## Mo3ReS5TeSe2 in Pm
PET-MAD-S 1.6 (machine-learned potential) results
remark: doubtful: it includes the strain energy of another functional's geometry
formation energy referenced to the Pm phases of Mo₃ReS₅Se₃ and Mo₃ReS₅Te₃: 1.281 meV/atom